| crystal | system | method | remark | result |
|---|---|---|---|---|
| Si vacancy containing 3 H atoms close to the interface between Si3N4 and the underlying Si(001) | located in Si, interface 1 at a distance of 3.8 Å | HSE06 | one site in one model; the defect moves or rebonds away from this site; includes a wider rearrangement of the stack; not checked against measurements | binding energy (positive if bound) relative to 3 separate atoms of interstitial H 8.5 Å into the Si (Fermi level at the CBM of Si) 5.60 eV |
| O vacancy in amorphous In–Ga–O with a cation ratio In:Ga of 1:5 | simulation cell of 180 atoms, sample ID 3 | HSE06 + transition-state theory with r²SCAN prefactors | a learned potential made the glass; not checked against measurements; corrected for the glass's own relaxation | log10 of the diffusivity's Arrhenius prefactor in cm²/s (charge +2, 100 to 400 °C) -1.4 |